First-principles data

- monoclinic zirconia, La_Zr-C_O associate, charge +3, on the O site with 3 Zr at 2.05 to 2.16 Å, atom: Zr with 6 O at 2.09 to 2.22 Å and 1 C at 2.47 Å, 2.3 Å from the defect: r2SCAN ground-state Bader charge of Zr 2.60 e, defect-induced change in the Bader charge on zirconium -0.06 e